First-principles data

ordered Ga0.125Al0.875N (space group Cm), substitutional lithium impurity at the aluminum site, ordered-alloy cell, site 2a, N coordination number 4, mean interatomic distance to these N atoms 1.90 Å by DFT-HSE06 (remark: a lower state may be missing; a further charge may be stable) => lowest stable defect charge state -2 e
H-terminated Ge(111) (one H per top Ge atom) with 0.8 HCl per nm² adsorbed, removal of one surface atom as GeCl(g), surface area of 1.25 nm² per cell by RPBE//r2SCAN+rVV10 (remark: not checked against measurements; a rebuilt layer, which a real surface needn't reach; an upper bound) => energy of removal at the most favourable site found, using surface ligands where any are needed 3.62 eV